Computed values

| Compound | Symmetry | Case | Theory | Minimum B-Al distance [Å] | Distance from B to the nearest ideal Au lattice site (vacant) [Å] |
|---|---|---|---|---|---|
| AuAl2 | Fm-3m | interstitial B, most stable site, B takes a site of Au and pushes that atom out, B next to 8 Al, host Au displaced off the lattice sites | r2SCAN meta-GGA | 2.39 | 0.19 |